When NH adsorbed on Ru(0001) bearing a monolayer H overlayer in fcc hollows (coverage 0.99 per nm², intact) is calculated with RPBE (remark: at best metastable, as a reacted form is lower in r2SCAN+rVV10; a bond of the surface opens), the d_min(N_ads-Ru_surf) is 2.01 Å.